Calculated properties

When Y3LuZn2In2 intermetallic in P-4m2 is calculated with PET-OMat-S (machine-learned potential), the formation energy is -0.4 eV per atom.
We ran PET-OMat-S (machine-learned potential) on Cd4HgSeTe4 in R3m and found that its volume is 35 Å³ per atom.
We ran GGA-PBEsol on Sc3Co2Pd intermetallic in P4/mmm and found that its density of states within about 0.4 eV of the Fermi level is 0.608 states/eV per atom, its spin polarisation near the Fermi level is 6.25 % and its largest spin moment on one atom is 0.354 μB.
When lanthanum iron germanide (LaFeGe3) in I4mm ((001) in-plane biaxial strain of -2.25%, no out-of-plane cell relaxation) is calculated with r²SCAN, the mean distance to the nearest neighbour is 2.437 Å, the shortest distance from La to its first shell of neighbours is 3.062 Å and the longest distance from La to its first shell of neighbours is 3.417 Å.
When Hf3S5Te in P31m is calculated with r²SCAN+rVV10, the lowest optical phonon at the zone centre (negative if imaginary) is 58.38 cm⁻¹.
We ran SCAN+rVV10 on CaIrO3-type MgSiO3 (uniaxial strain ε = +2% along [010]) and found that its computed smallest direct gap is 5.841 eV. In the lab, unstrained MgSiO3 (enstatite, Pbca) shows a band gap of 8.8 eV (300 K, normal-incidence specular reflectance).
We ran r²SCAN+SOC on ruthenium palladium arsenide (RuPdAs) in P4/nmm and found that its volume is 16 Å³ per atom.
When Mg5CdIr4Ag2 intermetallic in I4/mmm is calculated with GGA-PBEsol, the bulk modulus is 122 GPa.
When Pb4GeSe3Te2 in R3m is calculated with r²SCAN, the volume is 30 Å³ per atom.
We ran HISS on GaAl4P2As3 in I-4m2 and found that its computed smallest direct gap is 2.575 eV.
We ran r²SCAN on gadolinium gallium oxide (Gd3GaO) in P-4m2 (same cell size and shape as Gd3AlO) and found that its density of states within about 0.4 eV of the Fermi level is 0.555 states/eV per atom and its largest spin moment on one atom is 7.101 μB.
When CuPd intermetallic in P-6m2 is calculated with GGA-PBEsol, the density of states within about 0.2 eV of the Fermi level is 0.474 states/eV per atom, the mean Fermi velocity is 6.258 10⁵ m/s, the shear modulus (Hill average) is 63.93 GPa, the Young's modulus (Hill average) is 171.9 GPa, the elastic constant C11 is 284.0 GPa and the elastic constant C12 is 141.0 GPa.
When MgLa2 intermetallic in Cmcm ((001) in-plane biaxial strain of +1%, no out-of-plane cell relaxation) is calculated with r²SCAN, the mean distance to the nearest neighbour is 3.456 Å, the shortest distance from La to its first shell of neighbours is 3.443 Å and the longest distance from La to its first shell of neighbours is 4.204 Å.
We ran DFT-LDA on fluorite-type SrCl2 in Fm-3m and found that its computed band gap is 5.3 eV. Experimentally, SrCl2 (Fm-3m) has a band gap of 7.5 eV.
We ran GGA-PBEsol on lithium platinum oxide (Li2PtO3) in C2/m (under uniaxial strain of +2.25% in the [100] direction, other dimensions fixed) and found that its static dielectric constant is 25.
When magnesium manganese selenide (MgMnSe2) in Cm is calculated with GGA-PBEsol (remark: not the ground state), the computed band gap is 0.7 eV.
When CdHgSTe in Pmm2 (+1.6% (001) biaxial strain) is calculated with Stillinger-Weber (force field) (remark: without LO-TO splitting), the highest zone-center phonon frequency is 363 cm⁻¹.
We ran PET-OMat-S (machine-learned potential) on D019 WCo3 in P63/mmc (remark: without LO-TO splitting) and found that its highest zone-center phonon frequency is 298 cm⁻¹.
We ran SevenNet-0 (machine-learned potential) on indium gallium nitride (InGa3N4) in R3m ([1-100], [11-20] shear strain component = +0.75%) and found that its energy relative to the unstrained cell is 0.181 meV/atom and its shear stress is 0.604 GPa.
When Bi2STeF2 in P3m1 is calculated with PET-MAD-S 1.6+D3(BJ) (machine-learned potential), the bulk modulus is 37 GPa.
We ran HSE06+BSE on HfSiO4 in P6_3mc and found that its binding energy of the lowest direct exciton is 1.190 eV and its refractive index at 589 nm with excitons is 1.574.
When WPdPt intermetallic in Cmcm is calculated with PET-OMat-S (machine-learned potential), the bulk modulus is 252 GPa.
When γ-TaNO (under uniaxial strain of -4.5% in the [001] direction, other dimensions fixed) is calculated with GGA-PBEsol, the static dielectric constant is 51.
We ran GGA-PBEsol on NbRh5 intermetallic in Cmmm (-2.4% (001) biaxial strain) (remark: without LO-TO splitting) and found that its highest zone-center phonon frequency is 272 cm⁻¹.